According to r2SCAN + spin-orbit coupling, C19H17ClO (P21) has a spin-splitting energy ΔE (VB) of 0.00 meV and a conduction-band spin splitting of 0.00 meV.

According to r2SCAN + spin-orbit coupling, Cd3Mg2S4Te (I-4m2) has a spin-splitting energy ΔE (VB) of 1 meV, a coefficient α of the SOC-induced valence-band spin splitting of 0.09 eV Å and a conduction-band spin splitting of 0.00 meV.

At the r2SCAN + spin-orbit coupling level, Ag2Te3Zr (C2/m) shows a spin-splitting energy ΔE (VB) of 0.00 meV, a coefficient α of the SOC-induced valence-band spin splitting of 0.00 eV Å, a conduction-band spin splitting of 0.00 meV and a CB spin-splitting coefficient α of 0.00 eV Å.

At the r2SCAN + spin-orbit coupling level, C17H12F12N12 (I-4) shows a spin-splitting energy ΔE (VB) of 0.00 meV and a conduction-band spin splitting of 0.00 meV.

At the r2SCAN + spin-orbit coupling level, Cs2I2K2S (I4/mmm) shows a spin-splitting energy ΔE (VB) of 0.00 meV, a coefficient α of the SOC-induced valence-band spin splitting of 0.00 eV Å, a conduction-band spin splitting of 0.00 meV and a CB spin-splitting coefficient α of 0.00 eV Å.

At the r2SCAN + spin-orbit coupling level, C17H15N3O4S (P-1) shows a spin-splitting energy ΔE (VB) of 0.00 meV, a coefficient α of the SOC-induced valence-band spin splitting of 0.00 eV Å, a conduction-band spin splitting of 0.00 meV and a CB spin-splitting coefficient α of 0.00 eV Å.

At the r2SCAN + spin-orbit coupling level, lanthanum nitride (LaN) (Pmmn) shows a spin-splitting energy ΔE (VB) of 0.00 meV, a coefficient α of the SOC-induced valence-band spin splitting of 0.00 eV Å, a conduction-band spin splitting of 0.00 meV and a CB spin-splitting coefficient α of 0.00 eV Å.

At the r2SCAN + spin-orbit coupling level, Br2Cl3Cs6H (C2/m) shows a spin-splitting energy ΔE (VB) of 0.00 meV, a coefficient α of the SOC-induced valence-band spin splitting of 0.00 eV Å, a conduction-band spin splitting of 0.00 meV and a CB spin-splitting coefficient α of 0.00 eV Å.

According to r2SCAN + spin-orbit coupling, YVO4 (P4/nbm) has a spin-splitting energy ΔE (VB) of 0.00 meV, a coefficient α of the SOC-induced valence-band spin splitting of 0.00 eV Å, a conduction-band spin splitting of 0.00 meV and a CB spin-splitting coefficient α of 0.00 eV Å.

According to r2SCAN + spin-orbit coupling, AgVO3 (Cmcm) has a spin-splitting energy ΔE (VB) of 0.00 meV, a coefficient α of the SOC-induced valence-band spin splitting of 0.00 eV Å, a conduction-band spin splitting of 0.00 meV and a CB spin-splitting coefficient α of 0.00 eV Å.

At the r2SCAN + spin-orbit coupling level, C4H4CaO6 (C2/c) shows a spin-splitting energy ΔE (VB) of 0.00 meV, a coefficient α of the SOC-induced valence-band spin splitting of 0.00 eV Å, a conduction-band spin splitting of 0.00 meV and a CB spin-splitting coefficient α of 0.00 eV Å.

At the r2SCAN + spin-orbit coupling level, C12H8CdN2O5 (P-1) shows a spin-splitting energy ΔE (VB) of 0.00 meV, a coefficient α of the SOC-induced valence-band spin splitting of 0.00 eV Å, a conduction-band spin splitting of 0.00 meV and a CB spin-splitting coefficient α of 0.00 eV Å.